Computed values

* TaZn3 (P63/mmc), (0001) surface, 11.1 Å film: r²SCAN density of states within about 0.2 eV of the Fermi level 0.502 states/eV per atom
* Hf$_{2}$Nb$_{3}$C$_{2}$N$_{3}$ (C2/m, monoclinic), (100) face, 9.2 Å film: HSE density of states within about 0.2 eV of the Fermi level 0.378 states/eV per atom
* Sc$_{5}$In$_{2}$Al (I4/mmm, tetragonal): HISS density of states within about 0.2 eV of the Fermi level 0.577 states/eV per atom
* Ba2SnBi2 (P4/mbm), (100) surface, 8.4 Å film: LDA (remark: doubtful) density of states within about 0.2 eV of the Fermi level 0.742 states/eV per atom
* Ta$_{5}$Mo (P4/mmm, tetragonal), (110) face, 4.6 Å film: r²SCAN+SOC density of states within about 0.2 eV of the Fermi level 1.342 states/eV per atom
* PdGaAl (I4mm, tetragonal), (100) face, 6.7 Å film: HSE density of states within about 0.2 eV of the Fermi level 0.346 states/eV per atom
* La$_{2}$NiAu$_{2}$ (C2/m, monoclinic): AM05 density of states within about 0.2 eV of the Fermi level 0.594 states/eV per atom
* Co$_{4}$Ni$_{5}$ (I4/mmm, tetragonal): HISS density of states within about 0.2 eV of the Fermi level 0.234 states/eV per atom, spin polarisation near the Fermi level -21.60 %, largest spin moment on one atom 1.910 μB
* Ti$_{4}$FeNi (Cmmm, orthorhombic), (010) face, 14.3 Å film: r²SCAN (remark: doubtful) density of states within about 0.2 eV of the Fermi level 0.879 states/eV per atom, spin polarisation near the Fermi level 23.95 %, largest spin moment on one atom 1.644 μB
* gadolinium diboride (GdB$_{2}$), (11-20)-oriented film, about 8 Å thick: HSE density of states within about 0.2 eV of the Fermi level 0.270 states/eV per atom, spin polarisation near the Fermi level -12.91 %, largest spin moment on one atom 7.127 μB
* Sr2In3 (Fdd2), (100) surface, 8.5 Å film: r²SCAN density of states within about 0.2 eV of the Fermi level 0.668 states/eV per atom
* L10 PtHg, (110) face, 4.2 Å film: r²SCAN+rVV10 (remark: doubtful) density of states within about 0.2 eV of the Fermi level 0.448 states/eV per atom